formula  space group  system  method  energy difference ΔE with respect to the unstrained lattice [meV per atom]  σ (uniaxial, tension positive) [GPa]
MgZn3S2Se2  R3m  +1% uniaxial strain along [0001]  r²SCAN  0.720  1.057